Simulation summary

## SiO2 on Si(001) (model 2), Si dangling bond (backed by three Si, a centre of the Pb family) near the interface, 1.1 Å into the Si from interface 1, total charge 0, reaction: Si-H → H in one of that atom's back bonds
RPBE + transition-state theory with a kT/h prefactor results
remark: one path at one site in one model; the same calculation in HSE06 missed its lab check
log10 of the zero-point-corrected forward rate per second (at 125 °C): -6.5
log10 of the zero-point-corrected forward rate per second (at 400 °C): 1.7